Relaxed structures from a DFT study of these cases:
- interstitial C in Cu2Al3 (P-3m1)
- interstitial C next to a vacancy of Al in Cu2Al3 (P-3m1)
- C at a vacancy of Cu near Cu on Al's site in Cu2Al3 (P-3m1)
- off-center C on Cu's site in Cu2Al3 (P-3m1)

They can include metastable forms and reference structures, such as a clean host or a free molecule. Learned potentials proposed many of the starting structures, and made any amorphous part.

A periodic cell (Al108CCu71), relaxed in r2SCAN:
180
Lattice="0 0 14.9769 0 14.2101 4.9923 -12.3063 7.105 -4.9923" pbc="T T T"
Al -12.209 9.529 -3.588
Al -10.258 5.949 -3.264
Al -10.465 8.32 -1.829
Al -8.227 4.778 -1.736
C -12.066 9.612 -1.673
Cu -4.097 2.367 -0.801
Cu -6.143 5.915 -0.792
Cu -10.302 6.009 -0.807
Cu -8.374 9.474 -0.786
Cu -10.339 12.879 -0.786
Al -10.656 10.426 -0.251
Al -6.134 3.543 0.013
Al -8.183 7.091 0.011
Al -6.225 10.63 0.001
Al -8.264 14.161 0.001
Al -12.288 7.166 0.158
Cu -2.012 1.207 0.788
Cu -4.08 4.719 0.788
Cu -10.196 8.244 0.81
Cu -6.12 8.264 0.811
Cu -8.3 11.786 0.754
Cu -10.26 15.436 0.811
Al -2.028 5.904 1.728
Al -8.186 9.442 1.749
Al -12.304 9.475 1.67
Al -6.192 13.003 1.744
Al -10.273 13.057 1.749
Al -4.007 2.339 1.761
Al -6.123 5.9 1.755
Al -4.089 9.457 1.764
Al -8.212 16.597 1.764
Al -0.078 4.539 3.163
Al -4.063 4.708 3.244
Al -10.239 8.273 3.229
Al -6.143 8.274 3.248
Al -8.237 11.822 3.212
Al -4.107 11.833 3.248
Al -10.263 15.41 3.248
Al -6.163 15.395 3.248
Al -1.586 1.452 3.304
Al -8.177 4.727 3.251
Al -2.026 8.249 3.256
Cu -12.305 9.474 4.122
Cu -3.947 2.36 4.192
Cu -1.998 5.836 4.185
Cu -6.121 5.897 4.199
Cu -8.189 9.465 4.202
Cu -4.086 9.45 4.21
Cu 0 9.485 4.2
Cu -10.255 13.044 4.202
Cu -6.163 13.02 4.194
Cu -2.05 13.032 4.192
Cu -8.216 16.604 4.21
Al -6.103 3.523 4.994
Al -8.173 7.087 4.979
Al -4.064 7.083 4.987
Al -0.002 7.13 5.004
Al -10.258 10.656 4.96
Al -6.139 10.656 4.991
Al -2.05 10.679 5.005
Al -8.198 14.223 4.991
Al -4.086 14.219 4.999
Al -10.255 17.807 4.987
Al -1.989 3.538 5.151
Cu -10.229 8.273 5.733
Cu -4.09 4.728 5.791
Cu -0.01 4.81 5.803
Cu -6.12 8.287 5.785
Cu -2.055 8.332 5.803
Cu -8.204 11.842 5.762
Cu -4.092 11.868 5.801
Cu -0.004 11.869 5.78
Cu -10.24 15.424 5.785
Cu -6.125 15.39 5.801
Cu -8.169 18.922 5.803
Al -6.136 5.914 6.74
Al -8.179 9.472 6.722
Al -0.003 9.51 6.747
Al -10.244 13.048 6.722
Al -6.154 13.025 6.744
Al -12.304 16.596 6.74
Al -2.062 5.976 6.75
Al -4.095 9.516 6.757
Al -2.029 13.123 6.754
Al -8.163 16.563 6.757
Al -10.213 20.094 6.75
Al -4.085 4.724 8.229
Al -0.006 4.759 8.221
Al -10.241 8.281 8.152
Al -6.124 8.294 8.236
Al -2.046 8.318 8.243
Al -8.199 11.845 8.218
Al -0.006 11.89 8.236
Al -10.236 15.417 8.236
Al -4.054 11.913 8.253
Al -6.068 15.401 8.253
Cu -12.301 9.476 8.996
Cu -10.241 5.926 9.163
Cu -6.13 5.906 9.188
Cu -2.055 5.939 9.198
Cu -8.193 9.459 9.162
Cu -4.082 9.512 9.205
Cu -0.004 9.513 9.192
Cu -10.262 13.043 9.162
Cu -6.164 13.02 9.196
Cu -1.981 13.164 9.184
Cu -8.161 16.576 9.205
Cu -10.241 20.118 9.198
Al -0.002 0.002 9.949
Al -2.05 3.55 9.949
Al -12.295 7.12 9.919
Al -8.17 7.084 9.942
Al -10.247 10.662 9.859
Al -4.104 7.121 9.994
Al 0 7.141 9.971
Al -6.171 10.648 9.992
Al -2.052 10.716 9.986
Al -8.222 14.2 9.992
Al -4.122 14.199 9.997
Al -10.243 17.753 9.994
Cu -0.001 4.767 10.726
Cu -10.195 8.255 10.652
Cu -8.205 4.74 10.791
Cu -4.106 4.733 10.766
Cu -6.169 8.284 10.798
Cu -2.061 8.321 10.777
Cu -8.225 11.83 10.77
Cu -4.145 11.815 10.802
Cu -0.002 11.857 10.783
Cu -10.268 15.383 10.798
Cu -6.198 15.37 10.802
Cu -2.095 15.369 10.776
Cu -8.181 18.923 10.777
Al -0.004 2.366 11.622
Al -6.152 5.919 11.739
Al -2.06 5.943 11.716
Al -8.264 9.45 11.727
Al -10.305 12.986 11.727
Al -6.183 13.009 11.743
Al -2.096 12.999 11.737
Al -4.148 16.554 11.737
Al -10.241 20.112 11.716
Al -4.133 9.46 11.752
Al -8.231 16.558 11.752
Al 0.001 4.753 13.144
Al -4.1 4.737 13.217
Al -6.222 8.298 13.246
Al -2.065 8.312 13.227
Al -8.252 11.814 13.219
Al -4.131 11.833 13.24
Al -0.003 11.863 13.222
Al -10.282 15.331 13.246
Al -6.175 15.373 13.24
Al -2.067 15.385 13.211
Al -12.305 18.948 13.217
Al -8.192 18.923 13.227
Cu -2.039 5.93 14.155
Cu -4.145 9.473 14.199
Cu -0.001 9.501 14.18
Cu -6.19 13.004 14.19
Cu -2.067 13.02 14.186
Cu -8.226 16.542 14.199
Cu -4.115 16.568 14.186
Al -2.032 3.555 14.912
Al -0.001 7.145 14.935
Al -4.09 7.094 14.975
Al -2.071 10.654 14.985
Al -4.132 14.193 14.97
Al -6.166 17.747 14.985
Al -10.258 17.779 14.975
Cu 0 4.806 15.644
Cu -2.078 15.379 15.734
Cu -2.048 8.286 15.784
Cu -4.137 11.82 15.777
Cu -0.005 11.84 15.758
Cu -6.189 15.375 15.777
Al -0.001 9.475 16.731
Al -2.065 13.015 16.717
Al -4.119 16.572 16.717
Al -2.06 15.389 18.179

A periodic cell (Al107CCu72), relaxed in r2SCAN:
180
Lattice="0 0 14.9769 0 14.2101 4.9923 -12.3063 7.105 -4.9923" pbc="T T T"
Al -10.337 5.969 -3.374
Al -12.304 9.451 -3.258
Al -8.211 4.747 -1.775
Al -10.24 8.302 -1.764
Al -12.296 11.838 -1.745
Cu -10.255 5.919 -0.876
Cu -4.071 2.354 -0.785
Cu -6.142 5.916 -0.786
Cu -12.299 9.479 -0.794
Cu -8.199 9.493 -0.782
Cu -10.255 13.061 -0.785
Cu -12.22 16.712 -0.776
Al -12.298 7.101 -0.038
Al -8.209 7.107 -0.032
Al -4.09 7.101 0.011
Al -10.253 10.685 -0.003
Al -6.154 10.676 0.011
Al -12.293 14.276 0.001
Cu -12.305 21.3 0.202
Cu -8.18 4.722 0.737
Cu -4.075 4.733 0.795
Cu -10.253 8.318 0.768
Cu -6.154 8.296 0.784
Cu -8.2 11.875 0.802
Cu -10.253 15.49 0.757
Al -10.257 5.923 1.644
Al -6.132 5.919 1.733
Al -12.304 9.484 1.747
Al -8.2 9.487 1.75
Al -10.254 13.062 1.747
Al -2.04 5.942 1.768
Al -4.099 9.469 1.758
Al -6.131 13.02 1.768
Al -8.169 16.581 1.752
Al -2.04 1.178 3.236
Al -4.076 4.738 3.245
Al -10.251 8.297 3.221
Al -6.15 8.286 3.236
Al -10.256 15.426 3.215
Al -2.004 8.338 3.263
Al -8.2 11.846 3.252
Al -4.059 11.84 3.262
Al -6.139 15.393 3.251
Cu -4.083 2.356 4.202
Cu -6.153 5.905 4.173
Cu -2.027 5.948 4.215
Cu -12.299 9.466 4.206
Cu -8.199 9.471 4.202
Cu -4.106 9.461 4.206
Cu -10.259 13.028 4.199
Cu -6.135 13.022 4.214
Cu -1.985 13.024 4.211
Cu -8.195 16.572 4.202
Al -8.213 7.089 4.939
Al -6.119 3.533 4.953
Al -2.041 3.563 4.999
Al -4.117 7.093 4.992
Al -10.25 10.627 5.017
Al -6.161 10.646 5.012
Al -2.065 10.646 5.008
Al -8.202 14.198 4.992
Al -4.074 14.191 4.991
Al -6.128 17.746 4.975
Al -10.258 17.765 4.961
Cu -2.042 1.184 5.779
Cu -4.104 4.729 5.801
Cu 0 4.77 5.792
Cu -10.26 8.234 5.817
Cu -6.176 8.279 5.783
Cu -2.09 8.264 5.801
Cu -12.283 11.816 5.803
Cu -8.213 11.815 5.802
Cu -4.121 11.83 5.8
Cu -0.067 11.786 5.8
Cu -10.259 15.391 5.767
Cu -6.146 15.367 5.788
Cu -2.084 15.41 5.788
Al -6.178 5.909 6.724
Al -4.13 9.459 6.749
Al -0.036 9.471 6.745
Al -10.249 13.024 6.749
Al -2.031 13.038 6.726
Al -8.195 16.558 6.723
Al -4.103 16.573 6.744
Al -4.091 2.363 6.753
Al -2.069 5.911 6.758
Al -12.23 9.402 6.779
Al -8.288 9.389 6.771
Al -6.174 12.997 6.758
Al -0.005 4.737 8.244
Al -8.327 4.887 8.163
Al -6.197 8.271 8.239
Al -2.067 8.283 8.241
Al -4.095 11.836 8.235
Al -0.007 11.825 8.218
Al -10.254 15.386 8.223
Al -6.146 15.365 8.238
Al -8.191 18.937 8.153
Al -4.149 4.733 8.252
Al -12.27 11.767 8.258
Al -8.234 11.761 8.255
Al -10.368 7.697 8.388
Cu -10.253 20.121 9.008
Cu -4.089 2.361 9.202
Cu -6.251 5.919 9.183
Cu -2.079 5.914 9.204
Cu -8.278 9.345 9.198
Cu -12.238 9.371 9.211
Cu -4.134 9.459 9.193
Cu -0.014 9.455 9.202
Cu -10.246 13.036 9.201
Cu -6.167 12.989 9.206
Cu -2.055 13.017 9.191
Cu -8.186 16.577 9.164
Al -10.256 17.752 9.87
Al -12.295 21.294 9.94
Al -6.129 3.541 10.006
Al -2.03 3.538 10.006
Al -4.136 7.083 9.983
Al -0.008 7.088 9.987
Al -6.196 10.63 9.987
Al -2.076 10.638 9.974
Al -10.249 10.675 10
Al -12.302 14.22 10
Al -8.198 14.232 9.994
Al -4.107 14.202 9.992
Al -8.256 7.055 10.149
Cu -0.025 11.825 10.734
Cu -8.142 18.909 10.654
Cu -2.023 1.173 10.788
Cu -8.134 4.707 10.797
Cu -4.06 4.717 10.798
Cu -6.162 8.283 10.784
Cu -2.064 8.26 10.781
Cu -10.233 8.36 10.783
Cu -4.127 11.833 10.777
Cu -12.303 11.87 10.798
Cu -8.195 11.898 10.8
Cu -10.255 15.414 10.774
Cu -6.147 15.41 10.799
Al -10.244 20.017 11.408
Al -6.103 5.9 11.745
Al -8.202 9.528 11.741
Al -4.111 9.461 11.735
Al -0.012 9.452 11.723
Al -2.067 13.021 11.721
Al -10.255 13.053 11.745
Al -8.21 16.636 11.73
Al -12.292 16.658 11.744
Al -4.057 2.344 11.752
Al -2.014 5.891 11.753
Al -6.149 13.058 11.753
Al -4.083 4.72 13.239
Al -6.171 8.282 13.223
Al -2.059 8.262 13.232
Al -4.121 11.843 13.23
Al -0.012 11.829 13.161
Al -8.206 11.871 13.241
Al -10.255 15.444 13.223
Al -6.188 15.446 13.248
Al -2.045 15.388 13.227
Al -12.173 19.177 13.22
Al -1.981 1.149 13.259
C -10.231 19.827 13.317
Cu -2.031 5.89 14.201
Cu -4.121 9.464 14.184
Cu -0.016 9.463 14.167
Cu -2.05 13.009 14.169
Cu -6.168 13.062 14.2
Cu -8.281 16.712 14.195
Al -10.25 18.208 14.746
Al -2.006 3.526 14.981
Al -2.077 10.638 14.95
Al -4.082 14.203 14.984
Al -8.214 14.277 14.981
Cu -0.055 11.812 15.677
Cu -2.041 8.298 15.792
Cu -4.093 11.838 15.787
Cu -6.113 15.376 15.789
Al -2.021 13.013 16.728
